Calculated properties

At the r2SCAN meta-GGA level, intermetallic Mn₆FeCo [#123] shows a ħω_p (intraband, unscreened) of 2.86 eV, a smallest principal Drude plasma energy ħω_p of 2.51 eV, an energy of the lowest plasmon mode of 14.09 eV, a solar absorptance α_s (opaque) of 42 %, a visible light transmittance of a 10 nm film of 16 % and a hyperbolic bandwidth of 0.00 eV.
At the r2SCAN meta-GGA level, Ce3In [Pm-3m] shows a ħω_p (intraband, unscreened) of 1.93 eV, an energy of the lowest plasmon mode of 10.33 eV, a plasmonic FOM (−Re ε/Im ε) at 633 nm of 0.37, a solar absorptance α_s (opaque) of 37 %, a visible light transmittance of a 10 nm film of 22 % and an average imaginary part of the interband relative permittivity (800–2500 nm) of 53.
At the r2SCAN meta-GGA level, intermetallic Mg₂Ag₄Zn₃ [#12] shows a ħω_p (intraband, unscreened) of 7.88 eV, a smallest principal Drude plasma energy ħω_p of 7.10 eV, an energy of the lowest plasmon mode of 8.57 eV, a plasmonic FOM (−Re ε/Im ε) at 633 nm of 1.0, a solar absorptance α_s (opaque) of 21 % and a visible light transmittance of a 10 nm film of 30 %.
At the r2SCAN meta-GGA level, Pd4Cu2B [C2/m] shows a ħω_p (intraband, unscreened) of 5.82 eV, a smallest principal Drude plasma energy ħω_p of 5.63 eV, a plasmonic FOM (−Re ε/Im ε) at 633 nm of 0.57, a solar absorptance α_s (opaque) of 34 %, a visible light transmittance of a 10 nm film of 32 % and a hyperbolic bandwidth of 0.00 eV.
At the r2SCAN meta-GGA level, Ni5RuPt4 [P4/mmm] shows a ħω_p (intraband, unscreened) of 5.72 eV, a smallest principal Drude plasma energy ħω_p of 4.45 eV, an energy of the lowest plasmon mode of 23.03 eV, a plasmonic FOM (−Re ε/Im ε) at 633 nm of 0.84, a solar absorptance α_s (opaque) of 24 % and a visible light transmittance of a 10 nm film of 17 %.
At the r2SCAN meta-GGA level, intermetallic Ta₅Al₃ [#65] shows a ħω_p (intraband, unscreened) of 3.80 eV, a smallest principal Drude plasma energy ħω_p of 3.55 eV, an energy of the lowest plasmon mode of 19.43 eV, a solar absorptance α_s (opaque) of 42 %, a visible light transmittance of a 10 nm film of 19 % and a hyperbolic bandwidth of 0.00 eV.
According to r2SCAN meta-GGA, Y2NiPt [Amm2] has a ħω_p (intraband, unscreened) of 4.42 eV, a smallest principal Drude plasma energy ħω_p of 3.36 eV, an energy of the lowest plasmon mode of 12.81 eV, a plasmonic FOM (−Re ε/Im ε) at 633 nm of 0.16, a solar absorptance α_s (opaque) of 41 % and a visible light transmittance of a 10 nm film of 26 %.
At the r2SCAN meta-GGA level, intermetallic ZrTiIr [#62] shows a ħω_p (intraband, unscreened) of 2.90 eV, a smallest principal Drude plasma energy ħω_p of 2.82 eV, an energy of the lowest plasmon mode of 14.82 eV, a solar absorptance α_s (opaque) of 46 %, a visible light transmittance of a 10 nm film of 24 % and a hyperbolic bandwidth of 0.00 eV.
According to r2SCAN+rVV10, NaLa4Se5 [I4/m] has a ħω_p (intraband, unscreened) of 3.78 eV, a smallest principal Drude plasma energy ħω_p of 3.30 eV, an energy of the lowest plasmon mode of 1.70 eV, an above-plasmon transparency window width of 0.09 eV, a solar absorptance α_s (opaque) of 59 % and a visible light transmittance of a 10 nm film of 73 %.
At the r2SCAN meta-GGA level, YScAu2Si2 [P3m1] shows a ħω_p (intraband, unscreened) of 1.59 eV, a smallest principal Drude plasma energy ħω_p of 1.08 eV, an energy of the lowest plasmon mode of 15.22 eV, a solar absorptance α_s (opaque) of 47 %, a visible light transmittance of a 10 nm film of 19 % and a hyperbolic bandwidth of 0.00 eV.
According to r2SCAN meta-GGA, intermetallic Ta₂RhPd [#139] has a ħω_p (intraband, unscreened) of 6.69 eV, a smallest principal Drude plasma energy ħω_p of 6.59 eV, an energy of the lowest plasmon mode of 14.44 eV, a plasmonic FOM (−Re ε/Im ε) at 633 nm of 0.27, a solar absorptance α_s (opaque) of 35 % and a visible light transmittance of a 10 nm film of 17 %.
At the r2SCAN+rVV10 level, intermetallic BaLaRh [#166] shows a ħω_p (intraband, unscreened) of 2.30 eV, a smallest principal Drude plasma energy ħω_p of 2.11 eV, an energy of the lowest plasmon mode of 9.33 eV, a solar absorptance α_s (opaque) of 50 %, a visible light transmittance of a 10 nm film of 33 % and a hyperbolic bandwidth of 0.00 eV.